Simulation summary

formula  symmetry  system  theory  result
MoTa2C3  C2/m  -  r²SCAN  enthalpy of formation -0.45 eV atom⁻¹
VTiSi4  F222  -  PBEsol  volume per atom 13.1 Å³/atom
orthorhombic SnAg3  -  (100) surface, thickness t = 4.9 Å  PBE  mean distance to the closest neighbouring atom 2.985 Å; slab thickness between the outermost nuclei 2.580 Å; closest atom–atom distance 2.981 Å
CrVF6  R-3  -  PBEsol  net magnetization 0.62 μ_B/atom
ZnN2O6  Pa-3  Zn-site Al, 1-in-4 replacement  MACE-MPA-0+D3(BJ) (machine-learned potential)  substitutional energy -2.67 eV
IrNi3Ge2Si2  Pm  -  PBE  computed electronic band gap 0.00 eV
Zr3HfO8  P-4m2  Zr-site Nb (site 2 of 2), 1-in-12 replacement  MACE-MPA-0 (machine-learned potential)  substitutional energy 2.05 eV
HfSrLi2Ge2  P-62m  Ge-site Bi (next to 6 Li), 1-in-12 replacement  PBE  substitutional energy -0.22 eV
GaZnAu  -  (10-10) film, film thickness ~12 Å, plane indexed on the ordered lattice  WC  E_vac − EF 4.67 eV
Co3Ti3Si2Ge  P-6  -  PET-OMat-S (machine-learned potential)  enthalpy of formation -0.73 eV atom⁻¹
Ni2Co3Y  Cmmm  -  r²SCAN  net magnetization 0.90 μ_B/atom
GeSSe  P3m1  sheet, number of layers: 4  PBE+D3(BJ)  mean distance to the closest neighbouring atom 2.478 Å; thickness excluding van der Waals radii 20.48 Å; average spacing between adjacent layers 5.858 Å